DFT results

Crystal  System  Method  Remark  Initial-state chemical shift of the O 1s binding energy from its mean in the defect-free film [eV]  ΔEB(O 1s, initial state) with respect to the same site in the defect-free cell [eV]
a-Ga-Zn-O (cation ratio Ga:Zn = 1:2)  O atom (bonded to 1 Ga and 3 Zn; 3.01 Å from the defect) at an O vacancy (charge 0; the missing O was bonded to 1 Ga and 2 Zn; nearest metals Ga at 1.5 Å, Zn at 1.5 Å, Zn at 2.1 Å, Ga at 3.2 Å and Zn at 3.4 Å)  DFT (r2SCAN)  not checked against measurements; a learned potential made the glass; with the core hole its sign may differ  0.27  -0.13
amorphous 2:3:1 indium-gallium-zinc oxide  O atom (bonded to 1 In and 2 Ga; 3.04 Å from the defect) at interstitial H (charge -1; as a hydroxyl; nearest metals Ga at 2.6 Å, Ga at 2.6 Å, Ga at 2.8 Å, Ga at 3.4 Å and Zn at 3.4 Å)  DFT (r2SCAN)  not checked against measurements; a learned potential made the glass; it may ionize in a larger cell; metals trap two of the electrons, and in HSE06 such forms are almost never as stable as charge +1; without the cell's charged background, about 0.2 eV higher per unit of positive charge; with the core hole its sign may differ  -0.54  -0.47
amorphous InGaZnO4  O atom (bonded to 1 Ga and 3 Zn; 3.20 Å from the defect) at an O vacancy with one H 3.5 Å away (charge -1; as H on metal; the missing O was bonded to 3 In and 1 Zn; the metals nearest to the vacant site are Zn at 1.5 Å, Zn at 1.7 Å, Zn at 1.8 Å, Zn at 2.4 Å and Zn at 3.2 Å)  DFT (r2SCAN)  not checked against measurements; a learned potential made the glass; metals trap two of the electrons, and in HSE06 such forms are almost never as stable as charge +1; includes a lasting rearrangement of the glass; without the cell's charged background, about 0.2 eV higher per unit of positive charge; with the core hole its sign may differ  0.35  -0.09